DFT results

| formula | system | theory | remark | Al 2p3/2 XPS peak position on a binding-energy scale zeroed at the adsorbate-free surface's vacuum level and calibrated with one measured line [eV] |
|---|---|---|---|---|
| OH-terminated amorphous Al₂O₃ (7.2 OH nm⁻²) | surface Al atom (bonded to 4 O, and to O of the adsorbate; 1.2 Å below the adsorbate-free surface's top heavy atom) beside adsorbed atomic O, coverage 0.90 per nm² | PBEsol ΔSCF on r2SCAN+rVV10 geometries | one small patch, and a learned potential made the glass; the surface is metastable, as it has a lower form; its calibration, in a metal, may not carry over; at best metastable, as a reacted form is lower; a bond of the surface opens | 78.84 |